DFT results

Compound	System	Functional	Remark	Result
NH3 on freestanding 1L-MoS2	undissociated, 0.72 molecules/nm²	ωB97M-V//r2SCAN+rVV10	not checked against measurements	binding energy to the surface (negative if bound) -0.18 eV
Si(111) with 100% of its topmost atoms present as Si–H (one H each)	band of the Si-Si stretch of Si bonded to three C and Si (mixed with the motion of the slab's own bonds; one mode per cell) at the reacting site after the step Si-H* + SiMe3(NMe2) → Si-SiMe3* + HNMe2, cell area 1.2 nm²	DFT-PBEsol	the product may have lower forms	average interatomic distance in the bonds that stretch 2.393 Å